* Mo9 Nb1 W2 in Immm, +0.75% isotropic strain within the (010) plane: r2SCAN meta-GGA (remark: without LO-TO splitting) highest optical phonon frequency at Γ 270 cm⁻¹
* Mo3 Nb4 Pt1 in Pmmm, +4.5% isotropic strain within the (001) plane: MACE-MPA-0 (machine-learned potential) (remark: without LO-TO splitting) highest optical phonon frequency at Γ 219 cm⁻¹
* As9 Li1 Na2 in C2/m: PET-OMat-S (machine-learned potential) (remark: without LO-TO splitting) highest optical phonon frequency at Γ 415 cm⁻¹
* Be4 Cd1 Te5 in I4̄m2, +1.6% strain applied along the [001] axis: GFN1-xTB (tight binding) (remark: without LO-TO splitting) highest optical phonon frequency at Γ 631 cm⁻¹
* Co2 Si2 Y1 in I4/mmm: HSE06 hybrid DFT (remark: without LO-TO splitting) highest optical phonon frequency at Γ 430 cm⁻¹
* Br1 Te1 Y1 in Pmmn, (001) biaxial strain, ε∥ = +2%, ε⊥ = 0: PET-MAD-S 1.6+D3(BJ) (machine-learned potential) (remark: without LO-TO splitting) highest optical phonon frequency at Γ 189 cm⁻¹
* Al1 B3 Ga3 N7 in R3m: PET-OMAD-S (machine-learned potential) (remark: without LO-TO splitting) highest optical phonon frequency at Γ 1167 cm⁻¹
* Al1 O4 Sb1 in Cmcm: r2SCAN meta-GGA (remark: without LO-TO splitting) highest optical phonon frequency at Γ 855 cm⁻¹